According to PET-MAD-S 1.6 (machine-learned potential), Nb10CuAg (Cmmm) (superlattice, 1/1 stacking) has an E_f of 0.11 eV atom⁻¹.